{"compound": "BiCu2GaSe4", "space_group": "No. 121", "method": "r2SCAN+rVV10", "in-plane (ab) hole effective mass [mₑ]": 0.65, "hole effective mass along [001] [mₑ]": 5.2}
{"compound": "InIrF6", "space_group": "No. 12", "method": "r2SCAN+rVV10", "hole effective mass at 17 degrees from the crystallographic a direction [mₑ]": 5.8, "effective hole mass along a direction tilted 17° from the normal to the a–b plane [mₑ]": 18, "hole mass along the b-axis [mₑ]": 24}